Computed values

- ZrTiNb2N4 in P3m1: r2SCAN+SOC density of states within about 0.4 eV of the Fermi level 0.311 states/eV per atom
- Cu<sub>2</sub>Al, thin (001)-oriented layer, about 8 Å thick ({0001} on the underlying hexagonal axes): TM density of states within about 0.2 eV of the Fermi level 0.382 states/eV per atom
- ordered In<sub>0.2</sub>Ga<sub>0.8</sub>Sb in Imm2: r2SCAN+D4 (remark: doubtful: the gap is so narrow that the bands may be inverted) mean electron mass 0.02 electron masses
- Zr<sub>5</sub>Ga<sub>3</sub>(101) in I4/mcm, 4.8 Å film: HSE06 work function 3.59 eV
- Pd<sub>3</sub>V<sub>2</sub>S<sub>8</sub> in P-3m1, isolated sheet, 1 layer: rVV10 energy of formation -0.58 eV per atom
- NbPt<sub>5</sub>Pd<sub>2</sub> in I4/mmm, Ta replacing Nb (Ta<sub>Nb</sub>), 1 in 5: HSE06 substitution energy -0.35 eV
- KLiTe in P4/nmm: HSE06 elastic constant C44 11.00 GPa, Poisson's ratio (Hill average) 0.245, longitudinal speed of sound in a polycrystal 3.422 km/s, transverse speed of sound in a polycrystal 1.988 km/s, elastic Debye temperature 211.4 K
- CdHg<sub>3</sub>S<sub>2</sub>TeSe in Amm2: PET-MAD-S 1.6 (machine-learned potential) energy of formation -0.33 eV per atom
- MnFe<sub>3</sub>Co<sub>2</sub>(010) in Cmmm, 11.9 Å film: r2SCAN density of states within about 0.2 eV of the Fermi level 0.661 states/eV per atom, spin polarisation near the Fermi level -48.98 %, largest spin moment on one atom 3.266 μB
- Ti3V2C5 in C2/m, neutral C vacancy (site 2 of 3), 30-atom cell: TASK density of states within about 0.4 eV of the Fermi level 0.294 states/eV per atom
- Cd<sub>6</sub>HgS<sub>4</sub>Se<sub>3</sub> in R3m, In replacing Cd (In<sub>Cd</sub>) (site 4 of 6), 1 in 18: HSE06 (remark: doubtful: it includes the strain energy of another functional's geometry) substitution energy 0.97 eV
- LaAgSeSO8 in P3m1: SCAN (remark: doubtful: it includes the strain energy of another functional's geometry) energy of mixing from LaAgS2O8 and LaAgSe2O8 in the P-3m1 structure 7.202 meV/atom
- ZrVCu<sub>2</sub>Ge<sub>4</sub> in P4mm, Ga replacing Ge (Ga<sub>Ge</sub>) (next to 4 Cu and 4 V), 1 in 16: HSE06 density of states within about 0.4 eV of the Fermi level 0.238 states/eV per atom
- Nb<sub>6</sub>WIr in Amm2, Sn replacing Nb (Sn<sub>Nb</sub>) (site 1 of 4), 1 in 24: OFR2 (remark: doubtful: it includes the strain energy of another functional's geometry) substitution energy 0.57 eV
- Sn4GeTe5 in R-3m, (11-20) surface, 8.8 Å film: PET-MAD-S 1.6 (machine-learned potential) surface energy 0.21 J/m²
- In5N3P2 in R3m, (11-20) surface, 3.7 Å film: r2SCAN surface energy 0.61 J/m²